DFT results

[r2SCAN+rVV10] C5H6N2O2S [P-1]: energy separation ΔE to the next valence band = 0.02 eV
[r2SCAN+rVV10] NOF [P212121]: energy separation ΔE to the next valence band = 0.00 eV
[r2SCAN+rVV10] At2Pb3Te2 [C2/m]: energy separation ΔE to the next valence band = 0.41 eV
[DFT-r2SCAN] KO8S2Y [R-3]: energy separation ΔE to the next valence band = 0.00 eV
[r2SCAN+rVV10] Al3ITe3 [Pnma]: energy separation ΔE to the next valence band = 0.00 eV
[r2SCAN+rVV10] C24H36N10Ni [P-1]: energy separation ΔE to the next valence band = 0.01 eV
[DFT-r2SCAN] BBa2ClN2 [R-3m]: energy separation ΔE to the next valence band = 0.01 eV
[DFT-r2SCAN] ClNd3O8Si2 [C2/c]: energy separation ΔE to the next valence band = 0.02 eV
[DFT-r2SCAN] B2K2O10Se3 [Pnma]: energy separation ΔE to the next valence band = 0.00 eV
[DFT-r2SCAN] Cd6GeO8 [Fm-3m]: energy separation ΔE to the next valence band = 0.00 eV
[DFT-r2SCAN] BaNb2O8Ti [C2/m]: energy separation ΔE to the next valence band = 0.07 eV
[DFT-r2SCAN] Na3PO3Se [R3c]: energy separation ΔE to the next valence band = 0.00 eV